H2O* → OH* + H* on the Mo/Si-terminated (110) surface of tetragonal MoSi2
functional: optB88-vdW//rev-vdW-DF2
remark: the same calculation in rev-vdW-DF2 missed its lab check
energy barrier for the surface reaction from the adsorbed initial state: 0.99 eV
ETS relative to the gas-phase reactant: 0.27 eV

amorphous InGaZnO4 (cooled at 3 K/ps), O atom (bonded to 2 Ga and 1 Zn; 2.88 Å from the defect) at an O vacancy (charge +2; the missing O was bonded to 1 In, 1 Ga and 1 Zn; nearest metals Zn at 2.2 Å, Ga at 2.5 Å, In at 2.7 Å, Ga at 3.2 Å and In at 3.4 Å)
functional: r²SCAN
remark: such values missed their lab check; a learned potential made the glass
¹⁷O C_Q: 4.73 MHz
quadrupolar asymmetry: 0.21

adsorbate-free Mo (110) facet, F atom (bonded to Mo, and to Mo of the surface; F-Mo 1.96 Å, F-surface Mo 2.23 Å; one of 2 alike) of intact adsorbed MoF6, coverage = 0.89/nm2
functional: r²SCAN on r²SCAN+rVV10 geometries
remark: at best metastable, as a reacted form is lower
ground-state partial charge on F from Bader analysis: -0.69 e
q_Bader(F) with the core hole (hole charge included): -0.05 e
Bader electrons gained by the adsorbate upon core-hole creation (overestimates the charge transfer): 0.63

electron-impact dissociative attachment of NH2I gas forming NHI and H⁻
functional: r²SCAN-D4//ωB97X-D3(BJ)
remark: not checked against measurements
0 K thermochemical limit for the reaction: 3.11 eV

wurtzite AlN (P63mc), interstitial C, charge +1, spin 1/2, about Cs symmetry, nucleus: Al with 4 N at 1.86 to 1.90 Å, 4.46 Å from the atom with the most spin, mean of 2 alike
functional: HSE06
remark: the sign means little, as η is near 1
e²qQ/h of ²⁷Al: -2.52 MHz
η_EFG: 0.95

beta-Si3N4, defect pair of an O interstitial defect and an O interstitial defect (O(i)–O(i)), charge-state-specific ground-state geometry
functional: r²SCAN
remark: not checked against measurements
defect relaxation volume in charge state -2 at EF = E_VBM: 12.0 Å³
relaxation volume ΔV_rel of the -2 charge state, Fermi energy at the conduction band edge: 7.4 Å³
strain derivative of the defect formation energy, dE_f/dε, for biaxial tension in the (001) plane, q = -2, EF at the VBM: -320 meV/%
strain sensitivity of the defect formation energy under [100] uniaxial tensile stress, signed minimum over orientations (q = -2, Fermi level at VBM): -179 meV/%
formation energy change per unit tensile strain under [100] uniaxial stress, highest value over orientations, q = -2, EF at the valence band maximum: -19 meV/%

aqueous half-reaction [VOCl(OH)(H2O)2] + H2O + H⁺ + e⁻ ⇌ [VCl(OH)2(H2O)3]
functional: PBE0-D3(BJ)/SMD//B3LYP-D4 with no outer waters
remark: the same calculation in ωB97M-V/SMD missed its lab check; the method's mean absolute error on like measurements is 0.38 V
standard-state reduction potential referenced to SHE: 0.34 V

polar orthorhombic Hf0.5Zr0.5O2 (space group 29) with a cation-site Ti fraction of 6.25%, (111) layer under equibiaxial strain of -3%, one Hf15Zr15Ti2O64 special quasi-random cell, domain-wall-free switching through Pbcm with oxygen displaced across the cation layers
functional: r²SCAN+rVV10
average anion displacement relative to the cations: 0.640 Å
average dynamical charge per anion along the switching path: -2.02 e

Dy-doped tetragonal (P42/nmc) ZrO2 with Dy on 12.5% of cation sites and compensating vacancies on 3.12% of O sites, zero external stress, random alloy modelled by one Zr28Dy4O62 SQS
functional: r²SCAN+rVV10
remark: this method missed its lab check
mean strain-clamped static permittivity, electronic plus ionic: 35.3
smallest principal value of εr^S (static): 27.9
intermediate principal static κ at fixed strain: 35.9
largest principal static dielectric constant at fixed strain: 42.1

gas-phase reaction AlEt2Cl + H2O → AlEtCl(OH) + C2H6
functional: PBE0-D3(BJ)
remark: not checked against measurements; the reactants first form a complex; the barrier from the reactants' complex may be much higher
single-step enthalpy of the transition state relative to separated reactants at 298 K: -23.7 kJ/mol
entropic term ΔS‡ of the one-step barrier at 298 K and 1 bar, measured from separated reactants: -155 J/(mol K)

interstitial N2 molecule in amorphous In-Ga-Zn oxide (In:Ga:Zn = 3:1:1), cavity-adjacent position occupied in the 0 charge state by molecular N2, both N atoms uncoordinated by metal, εF at the CBM, chemical potential taken from N2 gas
functional: HISS
remark: a learned potential made the glass; not checked against measurements; without dispersion; one site in one model
charged-state formation energy (q = 0): 0.93 eV

hydrogen-terminated Si(001)-2×1 surface, reaction H* + H* → H2(g) (recombinative desorption) at neighbouring atoms of two dimers in one row (Si-H and Ge-H), 2.36 nm² supercell
functional: transition-state theory on r²SCAN+rVV10
remark: this method missed its lab check on barriers
common logarithm of the reaction rate constant over the barrier (s⁻¹) at T = 400 °C: -0.7
common logarithm of the reaction rate constant over the barrier (s⁻¹) at T = 600 °C: 2.8
common logarithm of the reaction rate constant over the barrier (s⁻¹) at T = 800 °C: 4.9
common logarithm of the reaction rate constant over the barrier (s⁻¹) at T = 1000 °C: 6.4

CdI2-type HfTe2, relaxed using the r2SCAN functional
functional: r²SCAN + Boltzmann transport with a constant mean free path
remark: not checked against measurements; without dispersion, so weakly bound layers or chains may lie too far apart; its Fermi surface is small, so slight doping could change this greatly; it has a gap, or nearly one, in some functional, so may be no metal; the lattice has imaginary phonons at 295 K in one or more functionals
transverse ordinary magnetoresistance Δρ/ρ0 (three-axis mean, B × mean free path = 100 T·nm): 5.6 %
transverse ordinary magnetoresistance Δρ/ρ0 (three-axis mean, B × mean free path = 1000 T·nm): 220 %
ordinary (orbital) longitudinal magnetoresistance averaged over three axes at a field–mean-free-path product of 100 T nm: 1.4 %
ordinary (orbital) longitudinal magnetoresistance averaged over three axes at a field–mean-free-path product of 1000 T nm: 21 %

the gas-phase addition MoO2Br2 + H2 → Mo(OH)2Br2
functional: ωB97M-V//ωB97X-D3(BJ)
remark: not checked against measurements
enthalpy change of the reaction at 298 K: -16.2 kJ/mol
Gibbs free energy of reaction at 100 °C and 1 bar: 17.2 kJ/mol
Gibbs free energy of reaction at 200 °C and 1 bar: 26.6 kJ/mol
Gibbs free energy of reaction at 300 °C and 1 bar: 36.0 kJ/mol
Gibbs free energy of reaction at 400 °C and 1 bar: 45.5 kJ/mol

c-[C(C(CH2)(CH3))CHCHC(CH3)CHCH]* → c-[C(C(CH2)2)CHCHC(CH3)CHCH]* + H* on Ru(10-15)
functional: optB88-vdW//rev-vdW-DF2
remark: not checked against measurements
ΔE of reaction with adsorbates at infinite separation: -0.20 eV

aqueous cleavage of the Sb-O bond of Sb(OH)2-OSb(OH)2 (a cluster model of the native oxide of a III-V compound of Sb) by HF with H3O⁺, extra explicit H2O: 3, etchant: 1 mol/L, preassociated, mechanism: associative
functional: ωB97M-V/SMD//B3LYP-D4
remark: this method missed its lab check; rough, as its top isn't a saddle
gas-phase ΔEel part of the activation Gibbs energy at 25 °C: -35.7 kJ/mol
continuum solvation correction ΔΔG_solv to the free-energy barrier at 25 °C: -13.2 kJ/mol
ZPE correction to the activation free energy at 25 °C: 12.8 kJ/mol
thermal enthalpy contribution to the Gibbs free energy of activation at 25 °C: 2.2 kJ/mol
−TΔ‡S (25 °C): 52.1 kJ/mol

dissociation of gaseous ZrF3(NH2) into ZrF3 and NH2
functional: B2GP-PLYP-D3(BJ)//ωB97X-D3(BJ)
remark: not checked against measurements
energy required to break the bond at T = 0 K: 4.36 eV

SiI2* → SiI* + I* on Si-terminated C54-TiSi2(111) (17.6 preadsorbed Si/nm²), supercell area of 1.36 nm²
functional: harmonic transition-state theory on r²SCAN+rVV10//rev-vdW-DF2
remark: the same calculation in rev-vdW-DF2 missed its lab check on clean surfaces' barriers; the surface itself rearranges; the layer rearranges into a lower form than its reference; the layer has a lower arrangement that the search missed; the search may have missed a lower arrangement of the layer
log10 of the rate constant of the forward reaction in s⁻¹ at 200 °C: 6.8
log10 of the rate constant of the forward reaction in s⁻¹ at 300 °C: 7.9
log10 of the rate constant of the forward reaction in s⁻¹ at 400 °C: 8.7
log10 of the site-normalized backward rate constant in s⁻¹ at unit coverages, 300 °C: 4.2

electron-impact dissociative attachment of RuOBr3 gas forming RuBr3 and O⁻
functional: r²SCAN-D4//ωB97X-D3(BJ)
remark: not checked against measurements
0 K thermochemical limit for the reaction: 3.09 eV

TaC (#225), N trapped at a vacancy of C, nearest neighbors of N: 6 Ta
functional: r²SCAN
remark: rough, from a coarse k-mesh
trace of the relaxation volume tensor: -0.6 Å³

AlF3 (bulk) (R-3c), etch reaction AlF3(s) + en(g) → AlF3(en)(g) (en = ethylenediamine)
functional: r²SCAN+rVV10
ΔE_overall per atom removed: 1.24 eV

SrTiO3 (Pm-3m), cubic perovskite structure, in tension along [111], other stresses relaxed
functional: r²SCAN
remark: in r2SCAN the structure is unstable, or nearly so, even before it's strained; run without spin, though a magnetic state lies lower at the highest stress
relative change in volume ΔV/V0 under 1% tensile strain: 0.5 %
relative change in volume ΔV/V0 under 2.5% tensile strain: 1.3 %
relative change in volume ΔV/V0 under 5% tensile strain: 2.7 %
relative change in volume ΔV/V0 under 7.5% tensile strain: 4.1 %
relative change in volume ΔV/V0 under 10% tensile strain: 5.6 %
relative change in volume ΔV/V0 under 12.5% tensile strain: 7.1 %

RP-structured Sr4Ti3O10, (001) film at -3% biaxial strain, space group Cmce, the ideal Ruddlesden-Popper cell's axes a ≤ b, single domain at 0 K and fixed strain
functional: LDA
remark: the same calculation in r2SCAN+rVV10 missed its lab check; the Ruddlesden-Popper cell can't hold tilts that may lower it
orientationally averaged static dielectric constant: 57.9
static out-of-plane permittivity: 54.3
zero-frequency relative permittivity along a: 59.6
static permittivity in the b direction: 59.6
c-axis static κ: 54.3

vanadium on Mo's site beside O on S's site in free-standing monolayer 2H-MoS2
functional: HSE06
remark: such sites, shapes and spins missed their lab check
q_Bader(V), charge state 0: 1.57 e
nearest-neighbor distance of the O atom (to V) in the 0 charge state: 1.93 Å
q_Bader(O), charge state 0: -1.10 e
total spin moment, charge state -1: 0.0 μB
nearest-neighbor distance of the V atom (to O) in the -1 charge state: 1.97 Å
q_Bader(V), charge state -1: 1.56 e